Computed values

A surface Ge atom (bonded to 3 Si; level with the surface's top heavy atom) of Si0.5Ge0.5(100)-p(2×2) (clean, asymmetric-dimer model) was studied in r²SCAN+rVV10 (remark: one random arrangement of the alloy), where its shortest bond length Ge-Si equals 2.44 Å and its longest bond length Ge-Si equals 2.50 Å.